First-principles data

Compound	Case	Theory	Remark	Segregation energy from the same sort of site in bulk CoSi2 (negative if bound) (most stable site) [eV]
S substituting for Si at the Σ11 (113)[1-10] symmetric tilt grain boundary in fluorite CoSi2	1.07 solute atoms per nm²	PBEsol	not checked against measurements	-0.38